orthorhombic Fe1 Mn1 Re1 Ta4 W1 in Pmm2 by PET-OMat-S (machine-learned potential) => ΔEf -0.2 eV per atom
orthorhombic Ag3 F7 Fe1 in Cmmm, +5.4% shear strain between [100] and [001] by SCAN+rVV10 => density of states within about 0.4 eV of the Fermi energy 0.332 states/eV per atom, spin polarisation of the electronic states near the Fermi level 61.16 %, largest single-site spin moment (m_max) 4.253 μ_B, ΔE vs. the undeformed cell 1.590 meV/atom, shear stress τ 0.778 GPa
monoclinic Ga1 Se2 Te2 Tl1 Zn1 in C2 by TASK => computed Eg (direct) 1.008 eV
cubic Co2 Ga1 V1 in Fm-3m by PBEsol => bulk modulus 224 GPa
MoSiO2 in P3m1, at 4 GPa by MS-PBEl => computed Eg 0.0 eV
tetragonal MgIn2Se4 (magnesium indium selenide) in I422, at 4 GPa by r2SCAN => cell volume per atom 24 Å³/atom
MgCdZnSe3 in P63mc by HSE06 => ΔEf -1.0 eV per atom
rhombohedral Ba1 O8 Se2 Tl2 in R-3m by r2SCAN+rVV10 => computed Eg 4.0 eV